DFT results

We ran rev-vdW-DF2 on the dissociation of Ru(acac)(CO)2* into Ru(CO)2* and acac* on the Ru(10-15) surface (acac: acetylacetonate) (remark: the barrier may be too low, as DFT didn't follow the whole path) and found that its Ru-O bond length in the transition state (breaking bond) is 2.79 Å, its magnitude of the imaginary frequency at the transition state in the rigid-slab approximation is 70 cm^-1 and its ΔE_ZPE‡ for the forward reaction is -0.02 eV.